Calculated properties

- ζ-Nb2O5, C_i: DFT-r2SCAN Bader charge of the C atom in charge state +4 2.39 e, Bader charge of the C atom in charge state 0 0.39 e
- 2H-MoS2 (space group P63/mmc), C on Mo's site: r2SCAN+rVV10 Bader charge of the C atom in charge state -1 -0.27 e, Bader charge of the C atom in charge state -2 -0.27 e
- monoclinic ZrO2 (space group P21/c), C on Zr's site: DFT-r2SCAN (remark: this charge state isn't settled) Bader charge of the C atom in charge state +4 2.33 e, Bader charge of the C atom in charge state +1 2.36 e
- hexagonal La2O3 (space group P-3m1), C_i: DFT-r2SCAN Bader charge of the C atom in charge state +4 2.28 e, Bader charge of the C atom in charge state 0 -0.06 e, Bader charge of the C atom in charge state -1 -0.53 e, Bader charge of the C atom in charge state -2 -0.85 e